First-principles data

DFT (r2SCAN) run on Cr₃ZnN (chromium zinc nitride) [P4̄m2] finished: ΔHf = -0.31 eV atom⁻¹
r2SCAN+rVV10 run on Li₉Na₂RbSi₁₂O₃₀ [C2/m] finished: ΔHf = -2.81 eV atom⁻¹
r2SCAN+U run on rhombohedral perovskite CuLaO₃ finished: ΔHf = -2.27 eV atom⁻¹
DFT (r2SCAN) run on Ag₆Hg₃In₂ intermetallic [P3̄] finished: ΔHf = 0.00 eV atom⁻¹
DFT (r2SCAN) run on BaCoGaGe₂ (barium cobalt gallium germanide) [I4mm] finished: ΔHf = -0.29 eV atom⁻¹
DFT (r2SCAN) run on Ac₂Th₂O₇ (actinium thorium oxide) [Fd3̄m], no spin finished: ΔHf = -3.88 eV atom⁻¹
DFT (r2SCAN) run on HgBeF4 [Ama2] finished: ΔHf = -2.54 eV atom⁻¹
DFT (r2SCAN) run on Y₂AlSi (yttrium aluminum silicide) [P2₁/m] finished: ΔHf = -0.73 eV atom⁻¹